Simulation summary

Crystal  Symmetry  Case  Theory  Remark  Result  experiment
Mn5OsN2  Cmmm, no. 65  -  r2SCAN meta-GGA  -  bulk modulus 146 GPa  -
Sc3CO2  Fddd, no. 70  -  r2SCAN meta-GGA  -  bulk modulus 181 GPa  -
tungsten(IV) telluride (WTe2)  R3m, no. 160  -  r2SCAN+D4  -  density 9.30 g/cm³; energy above competing phases 35 meV/atom  WTe2 (orthorhombic, Pmn21): density 9.43 g/cm³ (298 K)
LiTa3Os4  I41/amd  (213) surface  r2SCAN meta-GGA  -  work function 4.09 eV  -
(112) Ba4SiTe2 surface  I-42d, no. 122  -  r2SCAN meta-GGA  may be polar  surface energy 0.52 J/m²  -
Ag9Au17Sb  Imm2, no. 44  Sb in dilute solid solution  r2SCAN meta-GGA  -  heat of solution of the dopant 0.54 eV; heat of solution of the dopant at saturation 0.61 eV; change of volume by one atom of the dopant 7.2 Å³; binding energy of the dopant with a vacancy 0.26 eV  -
Ga9As8N  P1  -  r2SCAN meta-GGA  -  volume 21.1 Å³ per atom  -
plumbous oxide (PbO)  P2_13, no. 198  -  r2SCAN meta-GGA  -  net magnetic moment 0.00 μB per atom  -
Zr6MnBi2  P-62m  face: (0 0 1)  a learned potential, on slabs that it relaxed and DFT didn't  -  mean surface energy of the equilibrium shape, from slabs that a learned potential relaxed and DFT didn't 1.56 J/m²; share of the equilibrium shape on its main form of face, from slabs that a learned potential relaxed and DFT didn't 37 %; flatness of the equilibrium shape, from slabs that a learned potential relaxed and DFT didn't 1; elongation of the equilibrium shape, from slabs that a learned potential relaxed and DFT didn't 1.16; sphericity of the equilibrium shape, from slabs that a learned potential relaxed and DFT didn't 0.96; share of the equilibrium shape on {001}, from slabs that a learned potential relaxed and DFT didn't 2 %  -
Pr3RhTe4  I-42d, no. 122  elements: metals  r2SCAN+rVV10  another defect is cheaper  energy of the cheapest swap of two unlike atoms 5.33 eV  -
Na5Ta12N20  C2/m  (001) surface  r2SCAN meta-GGA  -  work function 2.67 eV  -
Ru2AlGe  Fm-3m  (331) surface  r2SCAN meta-GGA  -  work function 4.58 eV  -
Ca23GeSb8(BO3)8  P3, no. 143  -  r2SCANh  -  formation energy -2.56 eV per atom  -
Zr4SnTa2O14  C2/c, no. 15  -  r2SCAN meta-GGA  -  density 6.86 g/cm³; energy above competing phases 20 meV/atom; cohesive energy 7.18 eV/atom  -
Cs5Cu3Sn2S8  P1, no. 1  -  r2SCAN+rVV10  -  formation energy -0.91 eV per atom  -
(011) Ca2ZnGa surface  Pmc2_1, no. 26  -  r2SCAN meta-GGA  on the second side of (011), N next to Ca, H to Ca and Ga  barrier to splitting adsorbed NH3 in r2SCAN 0.75 eV; transition-state energy for splitting NH3 in r2SCAN -0.11 eV; energy of NH3's fragments side by side in r2SCAN -1.66 eV  -
indium orthoarsenate (InAsO4)  I-4, no. 82  -  HSE06 hybrid DFT  -  volume 19.8 Å³ per atom  -
(001) LuHf2IrGeAs surface  Pmmn, no. 59  slab: large  RPBE  -  adsorption energy of OH by RPBE -0.51 eV  -
BaHgSe  P6_3/mmc, no. 194  -  r2SCAN+rVV10  -  density 7.46 g/cm³; energy above competing phases 99 meV/atom; cohesive energy 3.39 eV/atom  -
potassium dititanate (K2Ti2O5)  C2/m, no. 12  -  HSE06 hybrid DFT  -  theoretical least direct gap 5.05 eV  -
TeS  P3_121, no. 152  -  r2SCAN+rVV10  -  density 4.63 g/cm³; energy above competing phases 47 meV/atom; cohesive energy 2.74 eV/atom  -
Sc3Zn3N  Fd-3m, no. 227  -  r2SCAN meta-GGA  -  formation energy -0.92 eV per atom  -
Cs6Li6Sc47In37Te96  P-3m1, no. 164  -  r2SCAN+rVV10  -  density 5.52 g/cm³; energy above competing phases 57 meV/atom; cohesive energy 3.93 eV/atom; states at Fermi level 0.04 per eV per atom  -
Ca3Ga3Ge2TaO14  P321, no. 150  interstitial H (H_i)  r2SCAN, against HSE06's band edges  -  defect's donor level, below the conduction-band bottom 1.20 eV; defect's acceptor level, above the valence-band top 4.26 eV; defect's deepest level, from the nearer band edge 1.20 eV; formation energy of interstitial H⁺ at the valence-band top, from H2 gas -2.70 eV  -